DFT results

* gas-phase dissociative ionization e⁻ + Hf(OMe)4(thf) → Hf(OMe)3(thf)⁺ + OCH3 + 2 e⁻, thf: tetrahydrofuran: r2SCAN-D4//ωB97X-D3(BJ) (remark: not checked against measurements) thermochemical reaction threshold ΔE(0 K) 8.79 eV
* baddeleyite (ZrO2), yttrium-on-zirconium substitution paired with a titanium-on-zirconium substitution, charge -1, atom: O with 1 Ti at 1.82 Å, 1 Zr at 2.18 Å and 1 Y at 2.26 Å, 1.8 Å from the defect: PBEsol ΔSCF on r2SCAN geometries (remark: such values missed their lab check) O 1s XPS chemical shift vs. the equivalent site in the defect-free crystal -0.13 eV, O 1s XPS chemical shift vs. the mean of all oxygen sites in the defect-free crystal -0.35 eV